First-principles data

[HSE06 on r²SCAN geometries] amorphous In-Zn oxide (In:Zn = 1:5), O atom (bonded to 4 Zn; 3.80 Å from the defect) at interstitial H (charge +1; as a hydroxyl; nearest metals Zn at 2.4 Å, Zn at 2.4 Å, Zn at 2.5 Å, In at 2.7 Å and Zn at 2.7 Å) (remark: such values missed their lab check; a learned potential made the glass; the sign means little, as η is near 1): quadrupole coupling C_Q of ¹⁷O = -1.25 MHz
[harmonic transition-state theory on RPBE//rev-vdW-DF2] elementary step HCOOH* → HCO* + OH* on Rh(211) at an Cl precoverage of 5.6 nm⁻², surface cell area 1.07 nm² (remark: the barrier may be too high, as the path starts above the reactants' lowest state; the layer rearranges into a higher form than its reference, and a lower one may exist; the reactant is unbound in this method, so this means little): log10 of the forward rate constant in s⁻¹ (200 °C) = -2.8, log10 of the forward rate constant in s⁻¹ (300 °C) = -0.2, log10 of the forward rate constant in s⁻¹ (400 °C) = 1.6
[HSE06 ΔSCF on r²SCAN geometries] MgO in Fm-3m, B on Mg's site next to a vacancy of O, charge +3, atom: O with 1 B at 1.41 Å and 4 Mg at 2.18 to 2.26 Å, 1.4 Å from the defect (remark: such values missed their lab check): core-level O 1s binding-energy shift (relative to the perfect crystal) = 3.17 eV
[r²SCAN+rVV10] clean InAs(110) slab, etch step (*As)2(*AsH)InF → the surface without it + InF(g) (InF leaving; once the site has reacted with 1 HF), 1.57 nm² surface cell (remark: not checked against measurements): reaction energy (to the separated products) = 2.54 eV, desorption energy of the gaseous product = 1.06 eV
[PBEsol on HSE06 geometries] Al2O3/Al0.25Ga0.75N(0001), O vacancy with added F (charge +1; 0.8 Å into the amorphous Al2O3 from the interface at the Ga face (0001) of Al0.25Ga0.75N; nearest its centre are F at 0.0 Å, Al at 1.9 Å and Ga at 2.0 Å) in a stack (remark: atoms' shifts narrowly missed their lab check; one small model of the interface; the glass has partly ordered): initial-state O 1s binding-energy shift caused by the defect (mean over 2 atoms 2.7 Å from the defect's centre) = 0.53 eV, initial-state O 1s binding-energy shift caused by the defect (mean over 2 atoms 2.9 Å from the defect's centre) = 0.45 eV, initial-state N 1s binding-energy shift caused by the defect (one atom 3.1 Å from the defect's centre) = 0.45 eV, initial-state Al 2p binding-energy shift caused by the defect (one atom 3.1 Å from the defect's centre) = 0.47 eV, initial-state O 1s binding-energy shift caused by the defect (one atom 3.2 Å from the defect's centre) = 0.35 eV, initial-state N 1s binding-energy shift caused by the defect (one atom 3.2 Å from the defect's centre) = 0.47 eV
[ωB97X-D3(BJ)] pre-reactive complex for the protonolysis reaction Ta(CH3)3Cl2 + N2H4 → Ta(NH2NH)(CH3)2Cl2 + CH4 in the gas phase, singlet state: entropy at 298 K and 1 bar relative to the separated reactants = -194.1 J/(mol K), total Hirshfeld charge on the first reactant's atoms = -0.42 e
[PBEsol] beta-gallium oxide, Bi_Ga, neutral defect on the octahedrally coordinated Ga site: distance from Bi to O (the 5th to 6th nearest O) = 2.36 Å, stretching force constant between Bi and O (the 5th to 6th nearest O) = 3.4 eV/Å²
[PBEsol on r²SCAN geometries] MoS2 (molybdenum disulfide), Mo PKA, 2H polytype (6 S neighbours), 150-atom box at 0 K on the r2SCAN+rVV10 lattice, knock-on velocity parallel to [1 -0.71 -0.29 -0.73], 24° from head-on at a bonded neighbour, clearing the S atom 2.2 Å ahead by 1.0 Å, single 20.6 eV knock-on run (remark: not checked against measurements; run without spin, though a magnetic state lies lower): energy stored in the relaxed damage = 8.40 eV
[r²SCAN+rVV10] zinc and zirconium co-doped zinc blende Al0.75Sc0.25N, 4.17 at.% Zn and 4.17 at.% Zr on the cation sublattice, zero pressure, one Al32Sc12Zr2Zn2N48 SQS (remark: not checked against measurements): energy relative to the wurtzite phase = 108.2 meV per formula unit
[HSE06] GaP (gallium phosphide), Ag_Ga, N↑ − N↓ equivalent to 2 μB at q = 0 and 1 μB at q = -1 (remark: the spin is unsure): transition level above valence band (0/-1) = 0.46 eV, transition level below conduction band (0/-1) = 1.80 eV
[rev-vdW-DF2 with HSE06 band edges] orthorhombic Sb2Se3 in Pnma, interstitial Pt, with the pure elements as reservoirs (remark: a lower state may be missing; not checked against measurements): formation energy with Fermi level in mid gap = 0.79 eV, most stable charge with Fermi level in mid gap = 0.00 e
[HSE06] P on Si's site near the interface of Si4O5N2 on Si(001), 1.6 Å into the amorphous Si4O5N2 from interface 2, at a site bonded to 1 N + 3 O (remark: one site in one model): net spin moment (charge state 0) = 1 μB, length of the P atom's shortest bond, to O (charge state 0) = 1.610 Å, intrinsic atomic orbital (IAO) charge of the P atom (charge state 0) = 1.30 e, largest Hirshfeld spin of one atom, on Si (charge state 0) = 0.39 μB
[r2SCAN] ZnSe (zinc selenide), V_Se–V_Zn complex, lowest-energy configuration for each charge state (remark: not checked against measurements): relaxation volume (charge -2, Fermi level at the valence band top) = -40.3 Å³, relaxation volume (charge -2, Fermi level at the conduction band bottom) = -61.3 Å³, slope of the formation energy with tensile biaxial strain in the (001) plane (charge -2, Fermi level at the valence band top) = 136 meV/%, slope of the formation energy with tensile strain under uniaxial stress along [110] (charge -2, Fermi level at the valence band top, minimum over orientations) = 44 meV/%, slope of the formation energy with tensile strain under uniaxial stress along [110] (charge -2, Fermi level at the valence band top, maximum over orientations) = 92 meV/%
[r2SCAN] W2C (ditungsten carbide) in P-31m, no. 162, Ga_i (remark: not checked against measurements): solution energy (against bulk Ga) = 4.72 eV
[LAK ΔSCF on r²SCAN geometries] amorphous HfO2 between Ti3AlC(001) electrodes, Al atom (bonded to 1 O at 1.84 Å and 8 Ti at 2.67 to 3.21 Å; bonded to the added O; 4.1 Å into the electrode from the electrode's outer plane) at interstitial O (4.0 Å into the electrode from the electrode's outer plane) in a stack (remark: atoms' shifts narrowly missed their lab check; one small model of the interface; the stack's own moments are left out; the frozen core made Al's shifts 12% off in test molecules): core-level Al 2p binding-energy shift (relative to the mean line inside the electrode without the defect) = 0.48 eV
[BEEF-vdW on rev-vdW-DF2 geometries] bare WC(0001), ending in W, ordered monolayer of the thiol C10H5F17S (R-SH → RS* + ½ H2, R = 1H,1H,2H,2H-perfluorodecyl), 3.42 × 10¹⁴ molecules/cm², 1 per cell (remark: this kind of calculation missed its lab check; such changes were mostly too negative): change in work function on coating = -0.61 eV
[HISS] As dangling bond (backed by two Ga and one Al) with added NH2 near the interface of Al2O3 on As-terminated GaAs(001), within GaAs at 1.0 Å from interface 2, formed by Al2O3 and the lower GaAs(001) surface terminated by arsenic (remark: one site in one model; shallow levels aren't counted; a lower structure may be missing; the passivant also bonds to other atoms): stable charge across the gap of GaAs = 0.00 e
[r²SCAN ΔSCF on r²SCAN+rVV10 geometries] bare Al(111) surface, C atom (in C6H5CoO; bonded to H, 2 C and Co; one of 5 alike) of the adsorbed product of the step CoCp(CO)2 → Co(C5H5)(CO)* + CO*, coverage = 0.91/nm2 (remark: not checked against measurements; the product may have lower forms): initial-state part of the C 1s shift (relative to C bonded to H, 2 C and Co in gaseous CoCp(CO)2, after adding the adsorbate-free surface's work function) = 0.39 eV
[r²SCAN with half a core hole] low-density a-InGaZnO4 model with ρ = 4.75 g·cm⁻³, hydroxyl's O at interstitial H (charge +1) (remark: such values missed their lab check; a learned potential made the glass; some sites aren't minima in HSE06; some sites include a lasting rearrangement of the glass): shift of the centroid of the O K-edge absorption (relative to the same atom without the defect, mean over the 3 sites where it's bonded to 2 In and 1 Ga) = 1.48 eV, shift of the centroid of the O K-edge absorption (relative to the same atom without the defect, mean over the 3 sites where it's bonded to 3 In) = 1.51 eV, shift of the centroid of the O K-edge absorption (relative to the same atom without the defect, mean over the 3 sites where it's bonded to 1 In and 1 Ga) = 1.44 eV, shift of the centroid of the O K-edge absorption (relative to the same atom without the defect, mean over the 4 sites where it's bonded to 1 In, 1 Ga and 1 Zn) = 1.26 eV, shift of the centroid of the O K-edge absorption (relative to the same atom without the defect, mean over the 7 sites where it's bonded to 1 In and 2 Zn) = 1.34 eV
[ωB97M-V/C-PCM//B3LYP-D4] the aqueous cleavage of the Si-N bond of SiF3-N(SiH3)2 (a cluster model of silicon nitride) by H3PO4, no further explicit waters, etchant at 1 mol/L, associative path (remark: this method missed its lab check): Gibbs energy of the reactant complex relative to the separated reactants (25 °C) = 35.8 kJ/mol, Gibbs energy of the first transition state relative to the separated reactants (Si-O forms, 25 °C) = 33.5 kJ/mol, Gibbs energy of the first intermediate relative to the separated reactants (adduct, 25 °C) = 25.5 kJ/mol, Gibbs energy of the second transition state relative to the separated reactants (H transfer, 25 °C) = 44.0 kJ/mol, Gibbs energy of the second intermediate relative to the separated reactants (adduct, 25 °C) = 17.2 kJ/mol, Gibbs energy of the third transition state relative to the separated reactants (Si-N breaks, 25 °C) = 29.9 kJ/mol
[r2SCAN] Ru in P63/mmc, ordered alloy with Ir on 1 of 16 Ru sites, neutral Ru15Ir cell of symmetry P-6m2, in tension along [0001], other stresses relaxed (remark: not checked against measurements; earlier instabilities weren't tested; the pure host has one before its peak): ideal tensile strength (first peak of the true stress) = 44.2 GPa, engineering tensile strain at the peak stress = 11 %, change in the ideal tensile strength from the pure host's = -2.9 %
[r²SCAN+rVV10] Si-rich hydrogenated amorphous silicon nitride (a-SiN:H, 13 at.% H, Si52N56H16 supercell), reaction Si-H + NH3 → Si-NH2 + H2 of one molecule with one Si-H bond, 1.49 Å bond taken as typical, attacked Si (1 H, 2 N, 1 Si), leaving H (1 Si) (remark: this method missed its lab check on reaction energies; the glass is a bond-switching model): reaction energy (from the free gas and the empty glass, with the by-product removed to the gas, negative if favourable) = -0.60 eV
[binary-encounter-Bethe (BEB) theory on G0W0 levels//ωB97X-D3(BJ)] gaseous RuF(CO), name: carbonylfluororuthenium (remark: not checked against measurements): total electron-impact ionization cross section at 10 eV = 0.0784 Å², total electron-impact ionization cross section at 12 eV = 0.482 Å², total electron-impact ionization cross section at 15 eV = 1.50 Å², total electron-impact ionization cross section at 20 eV = 3.44 Å², total electron-impact ionization cross section at 30 eV = 6.37 Å², total electron-impact ionization cross section at 50 eV = 8.99 Å²
[HSE06] monoclinic zirconia, Nb_Zr–V_O complex, charge +2, spin 1/2, on the O site with 3 Zr at a mean 2.09 Å, about C1 symmetry, nucleus: O with 1 Nb at 2.00 Å and 3 Zr at 2.19 to 2.32 Å, 2.0 Å from the atom with the most spin: net p spin on the atom (in its PAW sphere) = 0.010 electrons
[r²SCAN ΔSCF] amorphous In-Ga oxide (In:Ga = 1:2), Ga atom (neighbours O at 1.81, 1.84, 1.86 and 1.90 Å; nearest metal In at 2.93 Å; 1.99 Å from the defect) at an O vacancy (charge +2; the missing O was bonded to 1 In and 2 Ga; nearest metals Ga at 1.7 Å, Ga at 2.0 Å, In at 2.5 Å, Ga at 3.0 Å and Ga at 3.0 Å) (remark: not checked against measurements; a learned potential made the glass; without the cell's charged background, about 0.2 eV higher per unit of positive charge): core-level Ga 2p binding-energy shift (relative to its element's mean in the defect-free film) = 0.16 eV
[PBEsol ΔSCF on r²SCAN+rVV10 geometries] bare Cu(111), surface Cu atom (bonded to 9 Cu, and to Cl and W of the adsorbate; 0.1 Å above the adsorbate-free surface's top heavy atom; one of 3 alike) beside the adsorbed product of the step WCl5 → WCl4* + Cl*, coverage 1.14 per nm² (remark: its lab check passed, but had no case like this; may be in another magnetic state; the product may have lower forms): core-level Cu 2p3/2 binding energy (from the Fermi level, calibrated to one measured line) = 932.52 eV, core-level Cu 2p3/2 binding-energy shift (relative to the substrate's own line) = -0.29 eV
[r²SCAN on HSE06 geometries] α-alumina, Zn_Al–Zn_Al complex, charge 0, spin 1, about Ci symmetry, nucleus: Zn with 6 O at 1.91 to 2.16 Å, part of the defect, 1.98 Å from the atom with the most spin, mean of 2 alike (remark: HSE06, which gave the structure, may spread the hole too far): net spin on the atom (in its Voronoi cell) = 0.111 electrons
[r²SCAN on HSE06 geometries] GaAs (gallium arsenide), Pd_Ga, charge -1, spin 1, about C3v symmetry, nucleus: As with 3 Ga at 2.42 to 2.45 Å and 1 Pd at 2.44 Å, 2.44 Å from the atom with the most spin, mean of 3 alike (remark: the ground state is unsure; sensitive to the k-mesh): quadrupole coupling eQVzz/h of ⁷⁵As = -20.3 MHz, net spin on the atom (in its Voronoi cell) = 0.215 electrons
[transition-state theory with Eckart tunneling on PW6B95-D3(BJ)//ωB97X-D3(BJ)] homogeneous gas-phase protolytic reaction between ReF6 and N2H4 producing Re(NH2NH)F5 and HF (remark: the same calculation in ωB97M-V missed its lab check on rates; strong spin-orbit coupling is left out): log10 of the rate constant in cm³ molecule⁻¹ s⁻¹ (100 °C, high-pressure limit) = -16.4, log10 of the rate constant in cm³ molecule⁻¹ s⁻¹ (200 °C, high-pressure limit) = -16.2, log10 of the rate constant in cm³ molecule⁻¹ s⁻¹ (300 °C, high-pressure limit) = -16.0, log10 of the rate constant in cm³ molecule⁻¹ s⁻¹ (400 °C, high-pressure limit) = -15.8
[PBE0-D3(BJ)/SMD//B3LYP-D4] cleavage of the Si–Br bond in Si(SiH3)3–Br (a cluster model of halogen-etched silicon) by NH3 in aqueous solution, plus 3 explicit H2O, etchant conc. 1 M, proceeding associatively (remark: this method missed its lab check; no saddle was found, so a constrained structure stands in for it): Gibbs energy of the second transition state relative to the separated reactants (Si-Br breaks, 25 °C) = 25.2 kJ/mol
[PBEsol] α-cristobalite SiO2(101) with 4.9 single silanols per nm², band of the symmetric Mo-Cl stretch of Cl bonded to Mo (one mode per cell) at the reacting site before the step O-MoCl4* + SiH4 → O-MoHCl3* + SiH3Cl (earlier: MoCl5 binds at O-H and loses Cl as HCl), 1.6 nm² cell (remark: not checked against measurements): infrared intensity (per cell, field normal to the surface) = 22 km/mol
[r2SCAN] In-Ga-Zn oxide (amorphous, 1:3:6 metal atomic ratio), O atom (bonded to 1 In, 1 Ga and 1 Zn; 1.51 Å from the defect) at interstitial H (charge +1; as a hydroxyl; nearest metals Ga at 2.4 Å, Ga at 2.5 Å, Zn at 2.6 Å, Zn at 2.7 Å and Ga at 2.9 Å) (remark: such values missed their lab check; a learned potential made the glass): quadrupole coupling C_Q of ¹⁷O = 3.88 MHz, field-gradient asymmetry η = 0.17